Computed values

At the PBE0-D3(BJ)/SMD//B3LYP-D4 level, the aqueous cleavage of the Si-N bond of Si(NH2)2F-NHSiH3 (a cluster model of silicon nitride) by HF with acetic acid (3 further explicit waters, etchant at 1 mol/L, its parts already together, associative path) (remark: this method missed its lab check) shows a G(TS5) − G(separated reactants) for H transfer at 25 °C of -80.6 kJ/mol, a free energy of intermediate 5 (adduct) at 25 °C with respect to the separated reactants of -97.2 kJ/mol, a ΔG(TS6, Si–N cleavage) vs. separated reactants at 25 °C of -73.2 kJ/mol and a ΔG of the product complex vs. separated reactants (25 °C) of -94.3 kJ/mol.

According to ωB97M-V/C-PCM//B3LYP-D4, Ge–Ge oxidation in GeF3–GeH3 (Ge cluster model) by HO2⁻(aq) (stepwise oxidation mechanism, 3 additional explicit waters, etchant concentration 1 mol/L) (remark: this method missed its lab check; the vibrations don't confirm a saddle) has a Gibbs energy of the fifth transition state relative to the separated reactants (Ge-O forms and Ge-O breaks, 25 °C) of 8.7 kJ/mol.

At the LC-ωPBE-D3(BJ)/SMD//B3LYP-D4 level, OH⁻-mediated Si–N bond breaking in the Si(NH2)(OH)2-NH2 cluster model of silicon nitride in water (explicit solvation by 3 further H2O, 1 mol dm⁻³ etchant, by an associative mechanism) (remark: this method missed its lab check; in ωB97M-V/SMD it lies below a neighboring minimum, so is no barrier from that side) shows a G(TS5) − G(separated reactants) for H transfer at 25 °C of 12.1 kJ/mol and a ΔG(TS6, Si–N cleavage) vs. separated reactants at 25 °C of 13.8 kJ/mol.